Simulation summary

At the r²SCAN level, an In atom (bonded to 6 O at 2.10 to 2.61 Å) in amorphous InGaZnO4 of low density (5.53 g/cm³) (defect-free, quenched sample 5) (remark: such values missed their lab check, which had only other elements; a learned potential made the glass; the sign means little, as η is near 1) shows a QCC C_Q for In-115 of -146 MHz and a η$_Q$ of 0.95. According to r²SCAN, an In atom (bonded to 5 O and 1 H; to 6 O without the defect; 2.18 Å from the defect) at an O vacancy holding one H (charge +1; as H on metal; the missing O was bonded to 3 In; nearest metals In at 2.0 Å, In at 2.2 Å, In at 2.5 Å, In at 3.2 Å and In at 3.7 Å) in amorphous-phase In$_2$O$_3$ (remark: such values missed their lab check, which had only other elements; a learned potential made the glass) has a QCC C_Q for In-115 of -174 MHz and a η$_Q$ of 0.50. At the LAK on r2SCAN geometries level, an In atom (bonded to 5 O; 3.84 Å from the defect) at interstitial H (charge +1; as a hydroxyl; nearest metals In at 2.4 Å, In at 2.8 Å, Zn at 2.8 Å, In at 2.8 Å and In at 2.9 Å) in amorphous In-Ga-Zn oxide (In:Ga:Zn = 3:1:1) (remark: such values missed their lab check, which had only other elements; a learned potential made the glass) shows a QCC C_Q for In-115 of 165 MHz.